r2SCAN meta-GGA run on D022 Al3Ti, dilute Ba dopant finished: dilute heat of solution of Ba = 4.01 eV, solution enthalpy ΔH_sol of Ba at the solid solubility limit = 4.67 eV, volume change per Ba solute atom = 28.4 Å^3